Computed values

Cs₆TaNbS₈ (P4̄3m, #215) was studied in HLE17, where its effective mass of electrons equals 1.78 m_e.
Within SCAN, MnS (I-4m2) is found to have an effective mass of electrons of 1.66 m_e.
Within r2SCAN+D3(BJ), BTe₃O₃F₁₅ (P6₃/m, #176) ((0001) in-plane biaxial strain of +3%, no out-of-plane cell relaxation) is found to have an effective mass of electrons of 1.21 m_e.
Pb₃O₄ (Pbam, #55) was studied in r2SCAN+rVV10, where its effective mass of electrons equals 0.54 m_e.